DFT results

| crystal | symmetry | system | functional | energy of formation [eV] |
|---|---|---|---|---|
| Zr2Rh2In | P4/mbm | neutral In interstitial, 30-atom cell, from the pure elements | PET-OMAD-S (machine-learned potential) | 2.50 |